Calculated properties

trigonal Co2 Ni1 Si5 Zr1 in P3m1
functional: MACE-MPA-0 (machine-learned potential)
atomic volume: 14 Å3/atom

trigonal C2 Cr3 N3 Ta2 in P3m1
functional: GGA-PBEsol
heat of formation: -0.6 eV/atom

cubic Ir3 Ru1 in Pm3̄m, on the lattice of FeIr3
functional: r²SCAN
average nearest-neighbour interatomic distance: 2.699 Å
avg. NN distance at the Ru site (12 neighbors): 2.699 Å

tetragonal Fe1 Pb4 in P4/mcc, on the lattice of FeSn4
functional: LDA
N(E) within ~0.4 eV of EF: 0.631 states/eV per atom
max. atomic spin moment ms: 0.000 Bohr magnetons

CaSrP2Te3Se3 in P1
functional: HSE06+D3
calculated minimum direct energy gap: 2.739 eV

monoclinic As3 Ga1 In2 in C2/m
functional: r²SCAN
calculated energy gap: 0.0 eV

monoclinic S4 Se2 Sn2 Zr1 in C2/m
functional: r2SCAN+D3(BJ)
electron effective mass m*: 0.83 m₀

rhombohedral F6 Tl1 V1 in R3̄, on the lattice of TlCrF6
functional: GGA-PBEsol
average nearest-neighbour interatomic distance: 1.902 Å
avg. NN distance at the V site (6 neighbors): 1.777 Å